First-principles data

Sr(ClO2)2 in Ccce was studied in r2SCAN+rVV10 shifted to the HSE06 gap, where its refractive index for 589 nm light polarised parallel to the a-axis equals 1.81, its index of refraction along b at a wavelength of 589 nm equals 1.70 and its refractive index for 589 nm light polarised parallel to the c-axis equals 1.80.

Within r2SCAN meta-GGA, LaK3Sb2O6 in P-3m1, #164 is found to have a bulk-to-shear modulus ratio of 1.84, a longitudinal wave velocity of 4.07 km s⁻¹, a shear sound velocity of 2.28 km s⁻¹, a Debye sound velocity vD of 2.54 km s⁻¹, a Debye temperature of 279 K and a κ_min of 0.65 W/(m K).

Within r2SCAN meta-GGA, NbHfCAs in P6_3mc, #186 is found to have an incompressibility of 199 GPa.

MnZnF6 in P-31c, #163 was studied in r2SCAN+U, where its magnitude of e²qQ/h at the Mn site equals 1.90 MHz, its max. NQR freq. (Mn) equals 0.569 MHz, its fluorine electric field gradient (Vzz) equals 16.0 ×10²¹ V/m² and its EFG asymmetry (F) equals 0.23.